The point defect Cu_Ga in wurtzite gallium mononitride (charge 0, spin 1, about Cs symmetry, nucleus: N with 3 Ga at 1.91 to 1.95 Å and 1 Cu at 1.96 Å, 1.96 Å from the atom with the most spin, mean of 2 alike) was studied in HSE06, where its a_iso(¹⁴N) equals 5.93 MHz, its dipolar hyperfine coupling T of ¹⁴N (A∥ = A_iso + 2T) equals 2.93 MHz, its quadrupolar coupling constant CQ for nitrogen-14 equals -0.96 MHz, its nuclear quadrupole coupling asymmetry η equals 0.34, its N↑ − N↓ in the atom's Voronoi cell equals 0.152 electrons and its l = 0 projected spin population in the atom's PAW sphere equals 0.006 electrons.